First-principles data

FE Hf₀.₅Zr₀.₅O₂(111) (Pca2_1) between (111)-oriented platinum plates with no voltage across them, 6 cation planes thick, ordered alloy, fcc Pt strained to fit the film, abrupt single-domain model, polarization counted from cubic fluorite, with La in place of all the outermost cations and 1/2 O removed for each outermost cation at its top interface, polarized away from the top interface, planes counted from the interface that the polarization points away from by r2SCAN+rVV10 (remark: not checked against measurements) => DOS(EF) of cation plane 1 0.035 per eV per cation, DOS(EF) of cation plane 2 0.00098 per eV per cation, DOS(EF) of cation plane 3 6e-05 per eV per cation, DOS(EF) of cation plane 4 0.00015 per eV per cation, DOS(EF) of cation plane 5 0.0025 per eV per cation, DOS(EF) of cation plane 6 0.034 per eV per cation
the reaction Ir(MeCp)(cod)* → Ir(cyclo[C(CH2)CHCHCHCH])(cod)* + H* on Ir(111) precovered with 5.6 CO per nm², 1.61 nm² cell, cod: 1,5-cyclooctadiene by rev-vdW-DF2 => C-H bond length in the transition state (breaking bond) 1.47 Å, transition-state imaginary-mode wavenumber with immobile slab atoms, sign dropped 848 1/cm, q_ads(TS), net Bader charge 0.48 e, zero-point energy contribution to the forward activation barrier -0.15 eV
bare (101̄0) face of GaN, O atom (bonded to C, and to Ga of the surface) of intact adsorbed Mo(CO)6, adsorbed at an areal density of 1.01/nm² by r2SCAN ΔSCF on r2SCAN+rVV10 geometries (remark: its lab check passed, but had no case like this) => EB(O 1s) (adsorbate-free surface E_vac = 0, calibrated to one experimental line) 536.89 eV
F atom transfer from adsorbed AlHF to the Al-terminated NiAl(100) surface, leaving AlH* by harmonic transition-state theory on RPBE//rev-vdW-DF2 => 200 °C forward rate constant, log10(k/s⁻¹) 5.3, 300 °C forward rate constant, log10(k/s⁻¹) 6.5, 400 °C forward rate constant, log10(k/s⁻¹) 7.3, log10(k_rev/s⁻¹) at 300 °C, per site at unit coverages 3.5
4H-SiC [P6₃mc], complex formed by a Be-on-Si substitution and a Ti-on-Si substitution, 4H polytype, charge 0, spin 1, on the hexagonal site of Si and the quasi-cubic site of Si, about Cs symmetry, nucleus: Si with 4 C at 1.86 to 1.90 Å, 1.86 Å from the atom with the most spin, mean of 2 alike by PBEsol on HSE06 geometries => ∫(ρ↑ − ρ↓) dV over the atom's Voronoi cell 0.005 electrons
C [Fd-3m], As on C's site next to interstitial C, charge +2, spin 1/2, about Cs symmetry, nucleus: C with 3 C at 1.52 to 1.53 Å and 1 As at 1.81 Å, 4.11 Å from the atom with the most spin by DD-PBE0 on HSE06 geometries => isotropic ¹³C hyperfine coupling constant 20.2 MHz, dipolar ¹³C hyperfine coupling constant T (A∥ = a_iso + 2T) 4.80 MHz, ∫(ρ↑ − ρ↓) dV over the atom's Voronoi cell 0.037 electrons
reaction Ru(tmm)(CO)3* → Ru(tmm)(CO)2* + CO* on Ru(10-15) precovered with 8.9 CO per nm², 1.69 nm² cell, tmm: trimethylenemethane by harmonic transition-state theory on optB88-vdW//rev-vdW-DF2 (remark: the same calculation in rev-vdW-DF2 missed its lab check on clean surfaces' barriers; an adsorbed state may be short-lived; may be too fast, as any rise to the separated fragments isn't counted) => 200 °C forward rate constant, log10(k/s⁻¹) 11.7, 300 °C forward rate constant, log10(k/s⁻¹) 11.8, 400 °C forward rate constant, log10(k/s⁻¹) 11.9
reaction Zr(C2H5)CpCl2* + H* → ZrCpCl2* + C2H6* on Al-terminated D023-ZrAl3(110) by r2SCAN+rVV10//rev-vdW-DF2 (remark: the same calculation in rev-vdW-DF2 missed its lab check; a bond is so stretched that an adsorbate may be little more than its pieces; the barrier may be far too high, as the path may not begin at the reactant's lowest pose; the path may not begin at the reactant's pose) => activation energy relative to the separately adsorbed reactants 0.77 eV
amorphous Ga2O3, Ga atom (bonded to 5 O; 3.64 Å from the defect) at an O vacancy with one H 2.3 Å away (charge -1; as H on metal; the missing O was bonded to 3 Ga; the metals nearest to the vacant site are Ga at 1.0 Å, Ga at 1.7 Å, Ga at 3.0 Å, Ga at 3.5 Å and Ga at 3.6 Å) by r2SCAN (remark: such values missed their lab check; a learned potential made the glass; metals trap two of the electrons; includes a lasting rearrangement of the glass) => gallium-71 quadrupolar coupling C_Q -8.8 MHz, electric field gradient asymmetry parameter 0.83
a-In-Zn-O (cation ratio In:Zn = 5:1), Zn atom (bonded to 4 O at 1.89 to 2.07 Å), pristine, quenched model 4 by LAK on r2SCAN geometries (remark: such values missed their lab check; a learned potential made the glass) => nuclear quadrupole coupling constant C_Q of ⁶⁷Zn -23.7 MHz
the aqueous cleavage of the Si-O bond of Si(CH2OH)(OH)2-OSiH3 (a cluster model of a low-k film or a silane's monolayer) by H3PO4, 3 further explicit waters, etchant at 1 mol/L, associative path by ωB97M-V/C-PCM//B3LYP-D4 (remark: this method missed its lab check) => Gibbs free energy barrier at 25 °C (largest rise from the reactants or any preceding minimum) 61.6 kJ mol⁻¹, log10 of the Eyring rate constant per bond (s⁻¹) at 25 °C and 1 M etchant 2.0
tetragonal TiBaO₃ [P4mm], Bi-on-Ba substitution by r2SCAN (remark: the perfect host is probably unstable at 0 K) => QTAIM charge of the Bi atom with the defect in the +1 charge state 1.96 e
hydroxylated m-HfO₂(001) surface at a bridging OH coverage of 7.6 nm⁻², band of the bend of OH bonded to two Hf (mixed with the antisymmetric Hf-O stretch of O bonded to three Hf; the 4th highest in wavenumber of 4 such; one mode per cell) at the reacting site before the step O-H* + (O)2HfCl2* → (O)3HfCl* + HCl (earlier: HfCl4 binds at O-H and loses Cl as HCl, then the grafted group loses Cl as HCl to another O-H; one surface proton had also moved), lateral cell size 1.1 nm² by r2SCAN+rVV10 (remark: not checked against measurements; less sure, as it couples to atoms that were held) => IIR per cell (E ⊥ surface) 13 km/mol
rutile TiO₂, Ce-on-Ti substitution by r2SCAN (remark: this charge state isn't settled) => QTAIM charge of the Ce atom with the defect in the +2 charge state 2.40 e
bare Cu(111), C atom (in C4H10AlO; bonded to 3 H and C; one of 2 alike) of the adsorbed product of the step AlMe2(OiPr) → AlMe(OiPr)* + Me*, coverage 1.14 per nm² by PBEsol ΔSCF on r2SCAN+rVV10 geometries (remark: its lab check passed, but had no case like this; the product may have lower forms) => C 1s core-level binding energy relative to EF (calibrated against one experimental peak) 284.61 eV
La-substituted Pbca Hf₀.₇₅Zr₀.₂₅O₂ (antipolar orthorhombic), La/(all cations) = 6.25%, compensating O vacancy site fraction = 1.56%, σ = 0, single SQS configuration, Hf₂₃Zr₇La₂O₆₃ by HSE06 on r2SCAN+rVV10 geometries (remark: not checked against measurements) => relative energy with respect to the ferroelectric Pca2_1 phase -4.3 meV per formula unit
Si₂N₂O [Cmc2₁], sinoite, axes with c < b < a, shearing (001) in [010], with the rest of the stress tensor relaxed by PBEsol => shear stress based on instantaneous area at a shear strain γ of 1.4% 1.85 GPa, shear stress based on instantaneous area at a shear strain γ of 3.5% 4.59 GPa, shear stress based on instantaneous area at a shear strain γ of 7% 8.98 GPa, shear stress based on instantaneous area at a shear strain γ of 10.5% 13.0 GPa, shear stress based on instantaneous area at a shear strain γ of 14% 16.6 GPa, shear stress based on instantaneous area at a shear strain γ of 17.5% 19.4 GPa
BCl₃ on beta-Si₃N₄ (101̄0) having 4.5 NH₂/nm² plus 4.5 NH/nm², intact molecule, surface coverage 0.76 nm^-2 by HSE06-D3//r2SCAN+rVV10 (remark: not checked against measurements) => adsorption energy, negative when adsorption is favourable -1.91 eV
Al(C₂H₅)Cl₂ adsorbed on the Al/Cu-terminated (101) surface of θ-CuAl₂ by rev-vdW-DF2 => nearest-neighbour Al_ads–Cu_surf distance 2.38 Å, d_min(Al_ads-Al_surf) 2.98 Å, nearest-neighbour Cl_ads–Al_surf distance 2.31 Å, d_Al–C of the adsorbed species 1.96 Å, d(C–C) in the adsorbate 1.53 Å, maximum Al–Cl bond distance in the adsorbate 2.43 Å
a Ga dangling bond (backed by three N) with added Br near the interface of SiO2 on the polar faces of GaN, 0.7 Å into the GaN from interface 1, the Ga face, (0001), of GaN against SiO2 by HISS (remark: one site in one model; the site was built around H, so may be tight; a lower structure may be missing; the passivant doesn't stay bonded at the defect; the defect moves or rebonds away from this site; not checked against measurements) => passivation energy referenced to molecular Br₂ (negative = exothermic, EF at mid-gap of GaN) -0.52 eV, ΔE_pass for HBr → 1/2 H₂ passivation (exothermic < 0), EF at midgap of GaN 0.04 eV
amorphous In-Ga-Zn oxide (In:Ga:Zn = 1:4:1), O atom (neighbours Ga at 1.87 Å (which has 5 O), Ga at 1.92 Å (5 O), In at 2.10 Å (5 O)), defect-free, quenched sample 8, 1 eV broadening, energy scale calibrated to ZnO's measured peak by r2SCAN with half a core hole (remark: not checked against measurements; a learned potential made the glass) => σ_peak (O K-edge absorption, 1st of 2 peaks) 1.04 Mb, O K-edge absorption cross section at the 2nd of 2 peaks 1.26 Mb
o-phase Hf₀.₅Zr₀.₅O₂ with W(001) top and bottom electrodes and 6.0 added O per nm², O atom (bonded to 2 W at 2.02 to 2.12 Å, 1 Zr at 2.17 Å and 1 La at 2.49 Å; bonded to the added La; 1.4 Å outside the electrode's outer plane that the polarization points towards) at La on Zr's site (2.7 Å into the orthorhombic Hf0.5Zr0.5O2 from the electrode's outer plane that the polarization points towards) in a stack by r2SCAN ΔSCF (remark: atoms' shifts narrowly missed their lab check; one small model of the interface; the stack has a lower, rebuilt form; includes a wider rearrangement of the stack) => XPS binding-energy shift of O 1s from the same atom's defect-free value -0.45 eV
vitreous Na₂Si₂O₅, reaction Na-O + HF → Na-F + H-O of one molecule with one Na-O bond, at one 2.24 Å bond picked as typical, with the attacked Na bonded to 5 O, and the leaving O to 1 Si and 4 Na at angles of 96°, 99°, 101° and 170° to the bond by r2SCAN+rVV10 (remark: this method missed its lab check on reaction energies; a learned potential made the glass; other bonds change too; the search is unsure in glasses with a metal; the molecule falls apart with no barrier; the attacked bond doesn't fully break) => ΔEr with respect to the isolated gas molecule and the empty glass host (exothermic if < 0) -0.85 eV
a-Ga-Zn-O (cation ratio Ga:Zn = 2:1), Ga atom (neighbours O at 1.84, 1.86 and 1.86 Å; H at 1.66 Å; nearest metal Zn at 2.73 Å; 1.66 Å from the defect) at an O vacancy holding one H (charge +1; as H on metal; the missing O was bonded to 3 Ga; nearest metals Ga at 1.8 Å, Ga at 1.9 Å, Ga at 2.9 Å, Ga at 3.5 Å and Zn at 3.5 Å) by LAK ΔSCF on r2SCAN geometries (remark: not checked against measurements; a learned potential made the glass; without the cell's charged background, about 0.2 eV higher per unit of positive charge) => EB(Ga 2p) − ⟨EB(Ga 2p, defect-free film)⟩ 0.26 eV
AlV₂C [P6₃/mmc], MAX phase, shear on the (101̄0) plane in the [1̄21̄0] direction, all other stress components relaxed by r2SCAN => deformation energy (1.4% strain in shear) 0.9 meV per atom, deformation energy (3.5% strain in shear) 5.9 meV per atom, deformation energy (7% strain in shear) 23.2 meV per atom, deformation energy (10.5% strain in shear) 51.8 meV per atom, deformation energy (14% strain in shear) 91.6 meV per atom, deformation energy (17.5% strain in shear) 141.2 meV per atom
H₂ dissociation (H₂* → 2 H*) on Mo(110) with 3.6 preadsorbed PF₃ per nm², simulation cell of 1.12 nm² in the surface plane by r2SCAN+rVV10//rev-vdW-DF2 (remark: the same calculation in rev-vdW-DF2 missed its lab check on clean surfaces' barriers; the clean surface's value is doubtful; the top lies below the separated reactants or products) => transition-state destabilization relative to the clean surface, both energies referenced to the gas (positive = less stable) -0.07 eV
TiB₂ [P6/mmm], vacancy-assisted Zn migration, substituting for Ti, as a complex with a vacant Ti site by optB86b-vdW on r2SCAN geometries (remark: not checked against measurements; an upper bound; activation energies built on it missed their lab check) => migration barrier within the (001) plane 5.04 eV, Em (3D), upper bound 8.64 eV, peak energy of the highest impurity–vacancy exchange step, measured from the most strongly bound impurity–vacancy pair 0.58 eV
α-cristobalite SiO₂(101) surface with 4.9 single silanol groups per nm², band of the rock of CH3 bonded to O (6 modes per cell) at the reacting site after the step O-H* + Si(nPr)(OMe)3 → O-Si(OMe)3* + C3H8, lateral cell size 1.6 nm² by PBEsol (remark: not checked against measurements; the product may have lower forms) => IIR per cell (E ⊥ surface) 73 km/mol
the reaction NO* → N* + O* on Al/Cu-terminated η2-CuAl(001) (axes b < c < a) by optB88-vdW//rev-vdW-DF2 (remark: the same calculation in rev-vdW-DF2 missed its lab check) => intrinsic activation energy of the surface step, from the adsorbed reactant 0.13 eV
NbC [Fm-3m], Bi on Nb's site, rich limits set by the pure elements or spontaneous vacancies, ignoring other compounds by r2SCAN (remark: not checked against measurements) => Bi impurity formation energy in the Nb-rich limit, referenced to bulk Bi 6.28 eV, Bi impurity formation energy in the C-rich limit, referenced to bulk Bi 6.21 eV
CdTe (F-43m) with I on 3.12% of the Te sites (4.5×10²⁰ cm⁻³), periodic array of neutral dopants, at the undoped r2SCAN+rVV10 lattice, no spin-orbit coupling by LAK on r2SCAN geometries (remark: not checked against measurements; the sampled k-points may miss some valleys) => Fermi energy EF above the conduction-band minimum (CBM) 0.953 eV
a-In-Zn-O (cation ratio In:Zn = 2:1), O atom (bonded to 3 In at 2.06 to 2.13 Å), pristine, quenched model 3 by r2SCAN with semicore states (remark: such values missed their lab check; a learned potential made the glass) => electric quadrupole coupling constant C_Q of the O-17 nucleus 5.53 MHz